First-principles data

When the bond-breaking step Si(CH₃)(CHCH₂)* → SiCH₃* + CH₂CH* on the Al/Cu-terminated (101) slab of θ-CuAl₂ is calculated with optB88-vdW//rev-vdW-DF2 (remark: not checked against measurements; the surface itself rearranges), the reaction energy at infinite separation of the adsorbed species is -0.02 eV.

We ran DD-PBE0 on interstitial H in amorphous In-Sc oxide (In:Sc = 5:1) (remark: a learned potential made the glass; not checked against measurements; leaves out levels buried in the valence band; some of its traps are shallow in r2SCAN, and may ionise in a larger cell) and found that its standard deviation over sites of the occupied Kohn-Sham defect level, charge -1, hydroxyl beside two trapped electrons is 0.29 eV.

When a Ga atom (bonded to 5 O at 1.88 to 1.98 Å) in gallium zinc oxide (amorphous, 5 Ga per 1 Zn) (undefected host, quenched structure no. 3) is calculated with HSE06 on r2SCAN geometries (remark: such values missed their lab check; a learned potential made the glass), the ⁷¹Ga C_Q is 25.2 MHz.

We ran G0W0@ωB97X-D3(BJ)//ωB97X-D3(BJ) on gaseous AlH2(NEt2) (name: (diethylamido)dihydridoaluminium) (remark: not checked against measurements) and found that its binding energy of occupied level 8 counted down from the HOMO, degenerate levels counted once is 14.4 eV, its binding energy of occupied level 9 counted down from the HOMO, degenerate levels counted once is 14.8 eV, its binding energy of occupied level 10 counted down from the HOMO, degenerate levels counted once is 16.1 eV, its binding energy of occupied level 11 counted down from the HOMO, degenerate levels counted once is 16.7 eV, its binding energy of occupied level 12 counted down from the HOMO, degenerate levels counted once is 18.9 eV and its binding energy of occupied level 13 counted down from the HOMO, degenerate levels counted once is 20.9 eV.

We ran rev-vdW-DF2//r2SCAN+rVV10 on the ligand transfer O* + MoF6 → O-MoF5* + F*, which hands F to a top Ti atom (originally bonded to 5 O) on bare anatase TiO₂(101) (lateral cell area of 1.55 nm²) (remark: not checked against measurements; a barrierless path may exist; a lower path may exist) and found that its reaction barrier with respect to the adsorbed reactant is 0.32 eV, its transition-state energy relative to the separated reactants is -0.07 eV, its transition-state energy relative to the final state, ETS − EFS is 1.62 eV and its effective activation energy Ea,eff (largest uphill climb from any state to a later one) is 0.32 eV.

When As at a Σ = 11 (332)[11̄0] symmetric tilt GB in body-centred cubic Mo (area per solute atom of 0.93 nm²) is calculated with r2SCAN meta-GGA (remark: only its sign was checked against measurements), the effect of solute on work of separation, per solute atom, Rice-Wang (positive = cohesion-enhancing, negative = embrittling), ground-state solute site on either fracture surface is -2.00 eV and the areal change in separation energy caused by the solute, for the most favorable site on either fracture surface is -0.34 J m⁻².

We ran r2SCAN ΔSCF on HSE06 geometries on a Si atom (bonded to 1 H at 1.49 Å, 2 Si at 2.35 Å and 1 Ge at 2.40 Å; bonded to the added H; 1.5 Å into the Si0.75Ge0.25 from the Si0.75Ge0.25/SiO2 interface at the channel's upper face) at a Si vacancy with added H (charge -1; 2.6 Å into the Si0.75Ge0.25 from the Si0.75Ge0.25/SiO2 interface at the channel's upper face) in a stack of Si₀.₇₅Ge₀.₂₅(001) channel strained to Si with HfO₂/SiO₂ as gate dielectric (remark: atoms' shifts narrowly missed their lab check; one small model of the interface; the alloy is an ordered stand-in; the frozen core made Si's shifts 12% too large in test molecules) and found that its Si 2p CLS vs. the same atom with the defect absent is -0.30 eV.

We ran rev-vdW-DF2 on the band of the bend of CH bonded to two C and Ru (the 5th highest in wavenumber of 6 such; 2 modes per cell) at the reacting site after the step RuCp2 → Ru(C5H5)* + C5H5* on Cu(111) (clean) (lateral cell size 0.9 nm²) (remark: such values missed their lab check in r2SCAN+rVV10; the product may have lower forms) and found that its intensity-weighted average harmonic wavenumber is 858 cm-1.

We ran CCSD(T)//ωB97X-D3(BJ) on the gas-phase dissociative ionization e⁻ + Mg(NEt2)(OH) → Mg(NEt2) + OH⁺ + 2 e⁻ (remark: not checked against measurements) and found that its thermochemical threshold Eth(0 K) is 17.74 eV.

We ran LAK on r2SCAN geometries on an O atom (bonded to 2 Ga and 1 Zn; to 3 Ga and 1 Zn without the defect; 2.89 Å from the defect) at interstitial H (charge +1; as a hydroxyl; nearest metals Zn at 2.2 Å, Zn at 2.4 Å, In at 2.6 Å, Zn at 2.6 Å and Ga at 2.9 Å) in amorphous InGaZnO_x (In/Ga/Zn molar ratio 1/3/2) (remark: such values missed their lab check; a learned potential made the glass; the sign means little, as η is near 1) and found that its nuclear quadrupole coupling constant C_Q of ¹⁷O is -2.87 MHz.

We ran r2SCAN meta-GGA on the recoil ejection of Ga from the surface of adsorbate-free GaP(110) (Ga sitting 0.60 Å below the top atom, 3-fold coordinated to substrate P, kicked straight out along the normal, lateral cell area 1.25 nm², 0 K) (remark: not checked against measurements) and found that its energy to remove a neutral Ga atom to infinity without relaxation is 6.34 eV.

We ran r2SCAN meta-GGA on CdSe (F4̄3m) ([100] tensile deformation with full transverse and shear relaxation) and found that its bond distance r_Cd–Se (bond with the largest elongation, ε_tensile = 12.5%) is 2.687 Å, its bond distance r_Cd–Se (bond with the largest elongation, ε_tensile = 15%) is 2.698 Å, its bond distance r_Cd–Se (bond with the largest elongation, ε_tensile = 17.5%) is 2.710 Å, its bond distance r_Cd–Se (bond with the largest elongation, ε_tensile = 20%) is 2.724 Å, its bond distance r_Cd–Se (bond with the largest elongation, ε_tensile = 22.5%) is 2.739 Å and its bond distance r_Cd–Se (bond with the largest elongation, ε_tensile = 25%) is 2.756 Å.